formula & space group & system & method & remark & cross-section at the first peak of the O K edge by the Bethe-Salpeter equation [Mb] \\
\hline
orthorhombic La$_{2}$PtO$_{4}$ & Cmce & element: O, site: O2 & the Bethe-Salpeter equation for an X-ray absorption spectrum (on r²SCAN's bands) & at one of O's 2 sites & 1.49 \\
monoclinic Y$_{4}$Ga$_{2}$O$_{9}$ & P2$_{1}$/c & - & the Bethe-Salpeter equation for an X-ray absorption spectrum (on r²SCAN's bands) & at one of O's 9 sites & 1.13 \\
β-ZnMoO$_{4}$ & - & - & the Bethe-Salpeter equation for an X-ray absorption spectrum (on r²SCAN's bands) & at one of O's 2 sites & 3.11 \\
orthorhombic ordered Mg$_{0.75}$Cd$_{0.25}$O & Pmn2$_{1}$ & - & the Bethe-Salpeter equation for an X-ray absorption spectrum (on r²SCAN's bands) & at one of O's 3 sites & 0.85 \\
monoclinic Sc$_{2}$GeO$_{5}$ & C2/c & - & the Bethe-Salpeter equation for an X-ray absorption spectrum (on r²SCAN's bands) & at one of O's 5 sites & 1.89 \\
monoclinic Ca$_{3}$V$_{2}$O$_{8}$ & C2/m & - & the Bethe-Salpeter equation for an X-ray absorption spectrum (on r²SCAN's bands) & at one of O's 3 sites & 1.93 \\
monoclinic Pb(SeO$_{3}$)$_{2}$ & P2$_{1}$/c & - & the Bethe-Salpeter equation for an X-ray absorption spectrum (on r²SCAN's bands) & at one of O's 3 sites & 1.11 \\